First-principles data

Crystal  System  Method  Remark  Result
a-InGaZnO4 obtained at a quenching rate of 270 K ps⁻¹  Ga atom (with a share of the trapped electrons; neighbours O at 1.92, 1.93, 1.93 and 1.98 Å; nearest metal Ga at 2.78 Å; 1.87 Å from the defect) at an O vacancy (charge 0; the missing O was bonded to 1 In, 1 Ga and 2 Zn; nearest metals Zn at 1.8 Å, Ga at 1.9 Å, In at 2.0 Å, Zn at 2.5 Å and Zn at 3.7 Å)  r2SCAN ΔSCF  not checked against measurements; a learned potential made the glass  core-level Ga 2p binding-energy shift (relative to its element's mean in the defect-free film) -0.37 eV
monoclinic gallium oxide  substitutional Au on the Ga site, charge +2, on the Ga site with 6 O at 1.94 to 2.07 Å, atom: Ga with 6 O at 1.90 to 2.17 Å, 3.2 Å from the defect  HSE06 ΔSCF on r2SCAN geometries  such values missed their lab check, which had only other elements  core-level Ga 2p binding-energy shift (relative to the same site in the perfect crystal) 0.86 eV; core-level Ga 2p binding-energy shift (relative to the mean over Ga's sites in the perfect crystal) 0.81 eV